First-principles data

* Ca6Cu16Al7 in Fm-3m, no. 225: DFT-r2SCAN modulus of rigidity (G) 46 GPa, modulus of elasticity 116 GPa
* Tl11CuPa4F32 in Cm, no. 8: PBE0, of the electrons alone, at long wavelengths refractive index 1.647, birefringence Δn 0.027